Task: estimate the r²SCAN result for MgTiGe2O7 (C2).
Answer: volume 11.7 A^3/atom